Calculated properties

Au2Sn in I4/mmm, (101) surface, 17.0 Å film
functional: r²SCAN
work function: 4.25 eV

orthorhombic RuB2, (100) surface, 5.7 Å film
functional: r²SCAN
mean distance to the nearest neighbour: 1.852 Å
distance between the film's outermost nuclei: 4.126 Å
shortest distance between two atoms: 1.701 Å